Calculations on the point defect V<sub>Bi</sub><sup>×</sup> (site 1 of 2) in tetragonal Sr<sub>8</sub>PtBi<sub>5</sub> (space group #82) (supercell of 28 atoms) with HISS yield a N(E) within ~0.4 eV of E<sub>F</sub> of 0.173 states/eV per atom.

With PBEsol, we obtain for a neutral Y vacancy in Y3RuAl3Sn2 (space group P31m) (27-atom cell) a N(E) within ~0.4 eV of E<sub>F</sub> of 0.483 states/eV per atom.

Calculations on triclinic ZrSnSe<sub>4</sub> (space group #2) with rMS-RPBEl yield a N(E) within ~0.4 eV of E<sub>F</sub> of 0.276 states/eV per atom.

Calculations on a neutral Al-on-Sn antisite in Pt9AlSn2 (space group P4/mmm) (24-atom cell) with r²SCAN yield a N(E) within ~0.4 eV of E<sub>F</sub> of 0.466 states/eV per atom.

Calculations on the point defect Al<sub>Si</sub> (site 1 of 2) in trigonal Ge<sub>3</sub>Si<sub>2</sub>C (space group #156) (substituted fraction x = 1/18) with LDA yield a N(E) within ~0.4 eV of E<sub>F</sub> of 0.082 states/eV per atom.

With HSE06, we obtain for Hf<sub>3</sub>C<sub>2</sub>Sn MAX phase a N(E) within ~0.4 eV of E<sub>F</sub> of 0.212 states/eV per atom.

With r2SCAN+SOC, we obtain for the point defect V<sub>Au</sub><sup>×</sup> (site 3 of 3) in monoclinic Sr<sub>2</sub>Au<sub>3</sub>Ag (space group #8) (supercell of 24 atoms) a N(E) within ~0.4 eV of E<sub>F</sub> of 0.327 states/eV per atom.

Calculations on the point defect Co<sub>Ru</sub> in orthorhombic RuNi<sub>3</sub>Al<sub>4</sub> (space group #65) (substituted fraction x = 1/4) with HSE03 yield a N(E) within ~0.4 eV of E<sub>F</sub> of 0.332 states/eV per atom.

With HSE12, we obtain for a neutral Sn vacancy (site 3 of 4) in Y3Sn7 (space group Cmmm) (30-atom cell) a N(E) within ~0.4 eV of E<sub>F</sub> of 0.308 states/eV per atom.

With PBEsol, we obtain for Sn substituting for P in rock-salt InP (space group Fm-3m) (1 in 27) (remark: doubtful) a N(E) within ~0.4 eV of E<sub>F</sub> of 0.403 states/eV per atom.

Calculations on Ru (elemental ruthenium) with AM05 yield a N(E) within ~0.4 eV of E<sub>F</sub> of 0.789 states/eV per atom.

Calculations on orthorhombic Pd<sub>5</sub>CuSn<sub>2</sub> (space group #55) with HSE03 yield a N(E) within ~0.4 eV of E<sub>F</sub> of 0.320 states/eV per atom.

With PBEsol, we obtain for the point defect Li<sub>Ag</sub> (site 2 of 3) in tetragonal Ca<sub>4</sub>MgAg<sub>3</sub> (space group #123) (substituted fraction x = 1/12) a N(E) within ~0.4 eV of E<sub>F</sub> of 0.737 states/eV per atom.

With r2SCAN+rVV10, we obtain for trigonal Ba<sub>2</sub>SrFeSn<sub>2</sub>O<sub>9</sub> (space group #156) a N(E) within ~0.4 eV of E<sub>F</sub> of 0.096 states/eV per atom, an electron spin polarization in an energy window around E<sub>F</sub> of 95.91 % and a maximum local spin moment of 3.443 μB.

With r²SCAN, we obtain for the point defect Cl<sub>Te</sub> in tetragonal Zr<sub>5</sub>Te<sub>4</sub> (space group #87) (substituted fraction x = 1/12) a N(E) within ~0.4 eV of E<sub>F</sub> of 0.601 states/eV per atom.

Calculations on Au6Sn3Bi (space group Cmc21) with r²SCAN yield a N(E) within ~0.4 eV of E<sub>F</sub> of 0.328 states/eV per atom.

Calculations on P substituting for S (site 2 of 2) in MnCr2GeS6 (space group R3) (1 in 18) with PBEsol yield a N(E) within ~0.4 eV of E<sub>F</sub> of 0.441 states/eV per atom, an electron spin polarization in an energy window around E<sub>F</sub> of -55.25 %, a total spin moment per cell of 22.06 μB and a maximum local spin moment of 2.514 μB.

Calculations on the point defect W<sub>Ti</sub> in trigonal TiTa<sub>2</sub>Nb<sub>5</sub>C<sub>4</sub> (space group #156) (substituted fraction x = 1/4) with r²SCAN yield a N(E) within ~0.4 eV of E<sub>F</sub> of 0.411 states/eV per atom.

Calculations on orthorhombic Hf<sub>3</sub>TiC<sub>4</sub> (space group #47) with r²SCAN yield a N(E) within ~0.4 eV of E<sub>F</sub> of 0.128 states/eV per atom.

With r2SCAN+SOC, we obtain for the point defect Al<sub>Ga</sub> in cubic V<sub>6</sub>PtGa (space group #200) (substituted fraction x = 1/4) a N(E) within ~0.4 eV of E<sub>F</sub> of 1.098 states/eV per atom.

Calculations on Cd substituting for Sn in D019 Ti3Sn (space group P63/mmc) (1 in 6) with PBEsol yield a N(E) within ~0.4 eV of E<sub>F</sub> of 1.192 states/eV per atom.

Calculations on trigonal Zr<sub>3</sub>CoAl<sub>3</sub>Sn<sub>2</sub> (space group #157) with TASK yield a N(E) within ~0.4 eV of E<sub>F</sub> of 0.370 states/eV per atom, an electron spin polarization in an energy window around E<sub>F</sub> of -10.26 % and a maximum local spin moment of 1.155 μB.

With PBEsol, we obtain for Au substituting for Al in AlB2 (space group P6/mmm) (4.17% Au) a N(E) within ~0.4 eV of E<sub>F</sub> of 0.135 states/eV per atom.

With optPBE-vdW, we obtain for Cr substituting for V (14-fold site) in V2Ru3Fe3 (space group R3m) (1 in 8) (remark: doubtful) a N(E) within ~0.4 eV of E<sub>F</sub> of 0.927 states/eV per atom, an electron spin polarization in an energy window around E<sub>F</sub> of -12.31 %, a total spin moment per cell of 33.93 μB and a maximum local spin moment of 2.786 μB.